Computed values

monoclinic ZrO2 [P21/c], Al on Zr's site next to a vacancy of O, charge +2, spin 1/2, on the O site with 3 Zr at a mean 2.09 Å, about C1 symmetry, nucleus: O with 1 Al at 1.86 Å and 1 Zr at 2.15 Å, with the most spin
functional: PBEsol on HSE06 geometries
isotropic ¹⁷O hyperfine constant A_iso: -28.0 MHz
A_dip(¹⁷O) (A∥ = A_iso + 2A_dip): -96.8 MHz
quadrupolar coupling constant χ of oxygen-17: -8.87 MHz
net unpaired spin inside the atomic Voronoi polyhedron: 0.642 electrons

α-Al2O3 [R-3c], Pt on Al's site, charge -1, spin 1, about C3 symmetry, nucleus: O with 3 Al at 1.79 to 1.92 Å and 1 Pt at 2.09 Å, 2.09 Å from the atom with the most spin, mean of 3 alike
functional: HSE06
isotropic ¹⁷O hyperfine constant A_iso: -33.2 MHz
A_dip(¹⁷O) (A∥ = A_iso + 2A_dip): -8.61 MHz
quadrupolar coupling constant χ of oxygen-17: 2.41 MHz
electric field gradient asymmetry parameter: 0.63
net unpaired spin inside the atomic Voronoi polyhedron: 0.096 electrons
Ns↑ − Ns↓ in the atom's PAW sphere: 0.008 electrons

beta-Ga₂O₃ [C2/m], point defect Cd_Ga, charge 0, spin 1/2, on the Ga site with 6 O at a mean 2.00 Å, about C1 symmetry, nucleus: O with 2 Ga at 1.80 to 1.81 Å and 1 Cd at 2.11 Å, 3.19 Å from the atom with the most spin
functional: r²SCAN on HSE06 geometries
remark: in a test radical the isotropic part was over 25% off the all-electron value
isotropic ¹⁷O hyperfine constant A_iso: -8.47 MHz
A_dip(¹⁷O) (A∥ = A_iso + 2A_dip): -6.98 MHz

low quartz (SiO₂), Al_Si–Ga_Si pair, charge -1, spin 1/2, about C1 symmetry, nucleus: O with 1 Si at 1.58 Å and 1 Al at 1.70 Å, 2.71 Å from the atom with the most spin
functional: DD-PBE0 on HSE06 geometries
isotropic ¹⁷O hyperfine constant A_iso: -1.59 MHz
A_dip(¹⁷O) (A∥ = A_iso + 2A_dip): -2.95 MHz
quadrupolar coupling constant χ of oxygen-17: -3.75 MHz
net unpaired spin inside the atomic Voronoi polyhedron: 0.013 electrons

monoclinic HfO2 [P21/c], Mg on Hf's site next to Zr on Hf's site, charge -1, spin 1/2, about C1 symmetry, nucleus: O with 3 Hf at 2.04 to 2.18 Å, 2.71 Å from the atom with the most spin
functional: HSE06
remark: this charge is never the stable one
isotropic ¹⁷O hyperfine constant A_iso: -10.5 MHz
A_dip(¹⁷O) (A∥ = A_iso + 2A_dip): -8.15 MHz
net unpaired spin inside the atomic Voronoi polyhedron: 0.045 electrons
Ns↑ − Ns↓ in the atom's PAW sphere: 0.002 electrons
p-orbital spin population in the atom's PAW sphere: 0.041 electrons

rutile SnO₂, Ga_Sn–N_O pair, charge -1, spin 1/2, about C2v symmetry, nucleus: O with 3 Sn at 2.05 to 2.07 Å, 3.22 Å from the atom with the most spin, mean of 2 alike
functional: HSE06
isotropic ¹⁷O hyperfine constant A_iso: 2.43 MHz
A_dip(¹⁷O) (A∥ = A_iso + 2A_dip): 0.30 MHz
quadrupolar coupling constant χ of oxygen-17: 6.36 MHz
electric field gradient asymmetry parameter: 0.18
net unpaired spin inside the atomic Voronoi polyhedron: -0.003 electrons
p-orbital spin population in the atom's PAW sphere: -0.002 electrons

anatase TiO2 [I41/amd], Cr on Ti's site, charge 0, spin 1, about C2v symmetry, nucleus: O with 1 Cr at 1.89 Å and 2 Ti at 1.95 to 1.99 Å, 1.89 Å from the atom with the most spin, mean of 2 alike
functional: PBEsol on HSE06 geometries
isotropic ¹⁷O hyperfine constant A_iso: 3.46 MHz
A_dip(¹⁷O) (A∥ = A_iso + 2A_dip): -2.73 MHz
quadrupolar coupling constant χ of oxygen-17: -2.91 MHz
net unpaired spin inside the atomic Voronoi polyhedron: 0.003 electrons

HfSiO4 [I41/amd], Co on Hf's site, charge 0, spin 5/2, about Cs symmetry, nucleus: O with 1 Si at 1.64 Å, 1 Co at 2.12 Å and 1 Hf at 2.22 Å, 2.12 Å from the atom with the most spin
functional: DD-PBE0 on HSE06 geometries
isotropic ¹⁷O hyperfine constant A_iso: -14.1 MHz
A_dip(¹⁷O) (A∥ = A_iso + 2A_dip): -1.81 MHz
quadrupolar coupling constant χ of oxygen-17: 3.92 MHz
net unpaired spin inside the atomic Voronoi polyhedron: 0.084 electrons

tetragonal SrTiO3 [I4/mcm], Co on Ti's site, charge +1, spin 1, about C1 symmetry, nucleus: O with 1 Co at 1.85 Å, 1 Ti at 2.14 Å and 4 Sr at 2.69 to 2.76 Å, 1.85 Å from the atom with the most spin
functional: DD-PBE0 on HSE06 geometries
remark: a lower, rearranged state exists; some of the distortion may be the host's own
isotropic ¹⁷O hyperfine constant A_iso: -3.15 MHz
A_dip(¹⁷O) (A∥ = A_iso + 2A_dip): 8.29 MHz
quadrupolar coupling constant χ of oxygen-17: -10.2 MHz
net unpaired spin inside the atomic Voronoi polyhedron: -0.076 electrons

α-quartz GeO2 [P3121], Mg on Ge's site, charge +1, spin 3/2, about C2 symmetry, nucleus: O with 1 Ge at 1.82 Å and 1 Mg at 1.97 Å, with the most spin, mean of 2 alike
functional: PBEsol on HSE06 geometries
remark: a lower, rearranged state exists; the ground state is unsure
isotropic ¹⁷O hyperfine constant A_iso: -6.73 MHz
A_dip(¹⁷O) (A∥ = A_iso + 2A_dip): -33.8 MHz
quadrupolar coupling constant χ of oxygen-17: -9.99 MHz
net unpaired spin inside the atomic Voronoi polyhedron: 0.714 electrons

bixbyite In₂O₃, point defect Cd_In, charge 0, spin 1/2, on the In site with 6 O at a mean 2.19 Å, about C2 symmetry, nucleus: O with 3 In at 2.15 to 2.20 Å and 1 Cd at 2.25 Å, 2.82 Å from the atom with the most spin, mean of 2 alike
functional: PBEsol on HSE06 geometries
isotropic ¹⁷O hyperfine constant A_iso: -10.5 MHz
A_dip(¹⁷O) (A∥ = A_iso + 2A_dip): -22.8 MHz
quadrupolar coupling constant χ of oxygen-17: -0.59 MHz
net unpaired spin inside the atomic Voronoi polyhedron: 0.150 electrons

InGaZnO₄ [P2/m], Li_Zn–Mg_Zn pair, Ga and Zn ordered in rows, charge +1, spin 1, about Cs symmetry, nucleus: O with 1 Li at 1.92 Å and 3 In at 2.14 to 2.15 Å, 2.84 Å from the atom with the most spin
functional: PBEsol on HSE06 geometries
isotropic ¹⁷O hyperfine constant A_iso: -4.42 MHz
A_dip(¹⁷O) (A∥ = A_iso + 2A_dip): 4.83 MHz
quadrupolar coupling constant χ of oxygen-17: 1.73 MHz
net unpaired spin inside the atomic Voronoi polyhedron: 0.123 electrons

c-Si, Se_Si–Oᵢ pair, charge +1, spin 1/2, about Cs symmetry, nucleus: O with 2 Si at 1.60 to 1.64 Å, part of the defect, 3.86 Å from the atom with the most spin
functional: r²SCAN on HSE06 geometries
remark: probably depends on the cell's size; in a test radical the isotropic part was over 25% off the all-electron value
isotropic ¹⁷O hyperfine constant A_iso: -0.34 MHz
A_dip(¹⁷O) (A∥ = A_iso + 2A_dip): -1.08 MHz

MgO [Fm3̄m], B_Mg–Vac_Mg pair, charge 0, spin 1/2, about Cs symmetry, nucleus: O with 5 Mg at 2.13 to 2.23 Å, with the most spin
functional: r²SCAN on HSE06 geometries
remark: HSE06, which gave the structure, may spread the hole too far; in a test radical the isotropic part was over 25% off the all-electron value
isotropic ¹⁷O hyperfine constant A_iso: -69.8 MHz
A_dip(¹⁷O) (A∥ = A_iso + 2A_dip): -85.9 MHz

hexagonal La2O3 [P-3m1], interstitial O next to interstitial O, charge -1, spin 1/2, about C1 symmetry, nucleus: O with 4 La at 2.34 to 2.41 Å and 2 O at 2.41 to 2.56 Å, 2.41 Å from the atom with the most spin
functional: r²SCAN on HSE06 geometries
remark: this charge is never the stable one; in a test radical the isotropic part was over 25% off the all-electron value
isotropic ¹⁷O hyperfine constant A_iso: -31.2 MHz
A_dip(¹⁷O) (A∥ = A_iso + 2A_dip): -24.0 MHz

HfZrO₄ [Pc], point defect Cr_Hf, polar orthorhombic phase, Hf and Zr in alternate (001) planes, charge -2, spin 2, about C1 symmetry, nucleus: O with 2 Zr at 1.95 to 2.05 Å and 1 Cr at 2.28 Å, 2.28 Å from the atom with the most spin
functional: r²SCAN on HSE06 geometries
remark: in a test radical the isotropic part was over 25% off the all-electron value
isotropic ¹⁷O hyperfine constant A_iso: -12.2 MHz
A_dip(¹⁷O) (A∥ = A_iso + 2A_dip): -1.17 MHz